Formula & Theory & Result \\
\hline
cubic perovskite LiSrF$_{3}$ & HSE06 & calculated minimum direct energy gap 9.57 eV \\
melilite Sr$_{2}$FeSi$_{2}$O$_{7}$ & r2SCAN & density 3.92 g cm⁻³; formation energy with respect to competing phases 29 meV/atom; cohesive energy 6.06 eV atom⁻¹ \\